Simulation summary

crystal; symmetry; system; lab value; theory; remark; result
Ti₃N₂; R-3c, rhombohedral; -; -; PBEsol; -; bulk modulus 244 GPa
GaSr₂O₄; I4/mmm, tetragonal; (211)-oriented surface; -; r2SCAN; -; surface energy 0.6 J/m2
InAgSeS; I2₁2₁2₁, orthorhombic; -; -; HSEsol; -; formation energy -0.5 eV/atom
Hf₂CN; R-3m, rhombohedral; (10-14)-oriented surface; -; r2SCAN; -; surface energy 1.8 J/m2
MgMnGeO4; P4122; -; -; r²SCAN+U; -; net magnetic moment 0.0 μB/atom
Sr₂BN₂I; P2₁/m, monoclinic; -; -; r2SCAN; -; formation energy -1.5 eV/atom
Bi₄As₂S₃; R-3m, rhombohedral; (0001)-oriented surface; -; r²SCAN+rVV10; -; work function 5.4 eV
Nd5Ni6In11; Cmmm; (100) surface, no spin; -; r2SCAN; -; surface energy 1.2 J/m2
cubic TaSrO₃; -; (310)-oriented surface; -; r2SCAN; -; surface energy 1.2 J/m2
Ag₃AsS₄; Pmn2₁, orthorhombic; neutral silver vacancy (V(Ag)), Ag-rich; -; r2SCAN; -; formation energy 0.8 eV
spinel Sc₂CdSe₄; -; -; -; a search for surface states (r²SCAN+rVV10); -; "calculated reach of empty surface states into the gap 0.00 eV; calculated reach of filled surface states into the gap 0.20 eV; calculated part of the gap that surface states fill 0.20 eV"
Er2Sn2O7; Fd-3m; -; -; the study of doping limits (r²SCAN, against HSE06's band edges); -; "n-type doping limit below the conduction-band bottom 0.41 eV; p-type doping limit above the valence-band top 1.01 eV"
MgY₂S₃; P-3m1, trigonal; -; -; r2SCAN; -; volume 20 Å³/atom
MgSr₂BaSi₂O₈; P-3m1, trigonal; -; -; a search for hops corrected in HSE06 (with a learned potential, which alone relaxed some or all structures); -; migration barrier for interstitial H along the easiest path, by HSE06 0.67 eV
Sr2CoReO6; I4/m; -; -; r2SCAN; -; "density 7.04 g/cm³; energy above competing phases -10 meV/atom; cohesive energy 5.63 eV/atom; states at Fermi level 0.26 per eV per atom"
Ga₅CoY; P4/mmm, tetragonal; -; -; r2SCAN; -; "density 6.96 g/cm³; energy above competing phases -1 meV/atom; cohesive energy 3.74 eV/atom; states at Fermi level 0.26 per eV per atom"
ZrHf₃O; Cm, monoclinic; (110)-oriented surface; -; r2SCAN; -; surface energy 2.1 J/m2
Pt₅Pr; P6/mmm, hexagonal; (21-31)-oriented surface; -; r2SCAN; -; surface energy 1.7 J/m2
SnHgCu₂Te₂S₂; C2, monoclinic; (100)-oriented surface; -; r²SCAN+rVV10; -; ionization energy 4.9 eV
cubic perovskite ZrBaO₃; -; (100)-oriented surface; -; DD-RSH-CAM, as a correction to r²SCAN+rVV10; from the mean of two faces 1.6 eV apart; "ionisation energy by DD-RSH-CAM 6.05 eV; electron affinity by DD-RSH-CAM 0.21 eV"
Ca2TaMoO6; P21/c; -; -; r²SCAN+U+rVV10; -; formation energy -3.1 eV/atom
RhNb; P2/m, monoclinic; (111)-oriented surface; -; r2SCAN; -; surface energy 2.2 J/m2
AuFe₇; Im-3m, cubic; (411)-oriented surface; -; r2SCAN; -; surface energy 2.2 J/m2
OsBi₇Sb₂₄S₄₈; P1, triclinic; -; -; r²SCAN+rVV10; -; formation energy -0.3 eV/atom
AlZn₂Ba₃; C2/c, monoclinic; (010)-oriented surface; -; r2SCAN; -; surface energy 0.4 J/m2
Mg; P-6m2, hexagonal; ISPIN = 1; Mg (phase not stated): band gap 0 eV (a metal, no gap); r2SCAN; -; calculated band gap 0.0 eV
KLaGeSe4; P21; -; -; DD-r²SCANH with spin-orbit coupling; -; excess of the least direct gap over the band gap by DD-r2SCANH 0.07 eV
Pt₃PrB; P4mm, tetragonal; (111)-oriented surface; -; RPBE; -; "adsorption energy of H by RPBE -0.45 eV; adsorption energy of S by RPBE -1.563 eV; adsorption energy of H less that of S by RPBE 1.11 eV"
Cu₂EuO₄; I4₁/a, tetragonal; -; -; r2SCAN; -; "density 7.20 g/cm³; energy above competing phases -67 meV/atom; cohesive energy 4.69 eV/atom; states at Fermi level 0.50 per eV per atom"
C15 Ir₂Tm; -; (111)-oriented surface; -; r2SCAN; -; surface energy 2.3 J/m2
SiS₂; P2₁/c, monoclinic; -; -; r²SCAN+rVV10; -; "binding energy of a hydrogen-like donor 280.5 meV; orbital radius of a hydrogen-like donor 4.6 Å; static permittivity that screens a point charge 5.6"
layered perovskite MgK₂F₄; -; -; -; r²SCAN+rVV10; -; formation energy -3.4 eV/atom